DFT results

1. ZrMnAs (Pnma): r2SCAN volume 17 Å³/atom
2. cerium actinium sulfide (CeAcS3) (#62): r2SCAN+rVV10 volume 26 Å³/atom
3. Fe8Ir (I4/mmm): r2SCAN volume 12 Å³/atom
4. strontium copper nickel fluoride (SrCuNiF6) (#5): r2SCAN+U volume 14 Å³/atom
5. TlAsTe2 (#160): r2SCAN+rVV10 volume 30 Å³/atom
6. Y8As3Se4 (#12): r2SCAN+rVV10 volume 25 Å³/atom
7. La4BiNTe (Cmcm): r2SCAN+rVV10 volume 29 Å³/atom
8. intermetallic Y4CuAl (#15): r2SCAN volume 27 Å³/atom